Calculated properties

low-density a-InGaZnO4 (ρ = 5.53 g/cm³), O vacancy holding one H (charge 0; as H on metal; the missing O was bonded to 1 In and 2 Ga; nearest metals Ga at 1.7 Å, In at 2.3 Å, Ga at 2.5 Å, Ga at 3.5 Å and Zn at 3.6 Å) / LAK on r2SCAN geometries (remark: not checked against measurements; a learned potential made the glass; it may ionize in a larger cell; this form is never the stable one in HSE06) / standard deviation of the whole ESR pattern from In, Ga and H hyperfine splittings: 345.2 mT / standard deviation of the whole ESR pattern from In, Ga and H hyperfine splittings (without the nucleus that adds most): 15.8 mT / participation ratio of the spin (as a share of a cell of about 170 atoms): 0.048